Calculated properties

Within DFT (r2SCAN), the CdSeTe₄Zn₄ (112̄0) surface [R3m] (thickness t = 4.3 Å) is found to have an ionization energy of 5.72 eV.
the CsS₂SeTi (100) surface [P1̄] (thickness t = 10.8 Å) was studied in DFT (r2SCAN), where its ionization energy equals 5.18 eV.
Within HSE06+D3(BJ), Bi₃Cl₄SbSe₄ [Cm] is found to have an electron effective mass of 0.32 electron masses.
Within DFT (LDA), P incorporated on the Te sublattice (site 1 of 4) in GeSc₂Te₄ [R3m] (dopant: P, 6.25%) is found to have a density of states within about 0.4 eV of the Fermi level of 0.250 states/eV per atom.
Mg5AgSn4 [P4/mmm] was studied in DFT-PBEsol, where its formation energy equals -0.17 eV per atom.
Ga incorporated on the Zn sublattice in NbTiZn₄ [F4̄3m] (site fraction 1/16) was studied in DFT (r2SCAN), where its lattice constant a equals 7.067 Å, its mean distance from the doped site to its 6 nearest neighbours equals 2.531 Å and its change in volume per atom equals 0.166 %.
Within hybrid DFT (HSE06), the Au₃La₂Pd₂ (001) surface [C2/m] (thickness t = 13.4 Å) is found to have a density of states within about 0.2 eV of the Fermi level of 0.410 states/eV per atom.
Sc3Sb2Te [C2/c] was studied in DFT (r2SCAN), where its formation energy equals -1.22 eV per atom.
Within DFT-PBEsol, Al incorporated on the Sn sublattice in La₅O₁₂Sn₂ [C2/m] (site fraction 1/4) is found to have a substitution energy of -1.23 eV.
Within rSCAN, As₂CsK₂Rb₃ [P3m1] is found to have a calculated widest gap near the Fermi level of 0.254 eV and a calculated gap between filled and empty levels of 0.254 eV.
Within DFT (r2SCAN), Ca incorporated on the Ba sublattice in BaLaZn₄ [P6/mmm] (dopant: Ca, 11.1%) is found to have a lattice constant a of 4.701 Å, a lattice constant c of 7.849 Å, a mean distance from the doped site to its 14 nearest neighbours of 3.562 Å and a change in volume per atom of -1.531 %.
Ga incorporated on the Ni sublattice in Ni₂O₄Si [Fd3̄m] (site fraction 1/16) was studied in DFT-PBEsol, where its net spin moment of the cell equals 29 μB and its largest spin moment on one atom equals 1.555 μB.